Computed values

GaTeCl, silicon at the gallium position in a sheet, 1 in 12 by AM05 (remark: doubtful) → electron affinity 4.6 eV
rock-salt LiBr (001) surface [Fm-3m], 10.8 Å film by SCAN → electron affinity 1.1 eV
α-TiNI, two-dimensional structure, 2 layers by SCAN → electron affinity 5.4 eV
tetragonal NaGaSe2 (101) surface [I4/mcm], 4.9 Å film by PBE0@PBE → electron affinity 2.0 eV
CdPbSTe [R3m], (11-20) surface, 8.4 Å film by r²SCAN → electron affinity 3.6 eV
diamond cubic Si (110) surface, 15.4 Å film, hydrogen-capped by LDA → electron affinity 4.0 eV
antifluorite K2S (111) surface, 4.2 Å film by PBEsol → electron affinity 1.2 eV
monoclinic ordered Hg0.75Zn0.25Se0.5Te0.5 (010) surface [Cm], 6.6 Å film by WC → electron affinity 3.8 eV
trigonal GeSi2 (11-20) surface [P-3m1], 5.8 Å film, hydrogen-capped by HSE06@PBE → electron affinity 3.0 eV
rock-salt AlN (110) surface, 15.7 Å film by BLYP → electron affinity 2.9 eV; vs experiment: AlN (wurtzite, P63mc): electron affinity 1.9 eV (298 K)
rhombohedral BeSnAs2 (11-20) surface [R3m], 4.0 Å film by SCAN → electron affinity 4.5 eV
orthorhombic SnSeS (110) surface [Imma], 13.5 Å film by PBE+D3(BJ) → electron affinity 5.4 eV